Calculated properties

G0W0 with the Bethe-Salpeter equation (from r2SCAN) gives Mg₂InSbO₆ in R3, No. 146 an energy of the lowest direct exciton by G0W0 and the Bethe-Salpeter equation of 4.56 eV and a calculated binding energy of the exciton that the optical gap counts of 0.34 eV.
r2SCAN+rVV10 predicts that Pm-3m Ti3AlN(100) on P-3m1 SrZn2As2(10-11) (remark: this method failed a lab check: work of separation) has a work of separation of 1.39 J/m².
r2SCAN+rVV10 gives P2₁3 CoSi(100) on an I-42m Ag₂BaGeS₄(001) substrate a shortest distance across of 2.22 Å and an interface dipole of 0.344 eV.
r2SCAN+rVV10 with HSE06 band edges gives a R-3m PdCoO₂(01-12) contact to P6₃mc GaN(0001)A (remark: this method failed a lab check: a barrier's change between two metals on one substrate) an electron barrier of 1.18 eV and a hole barrier of 2.02 eV.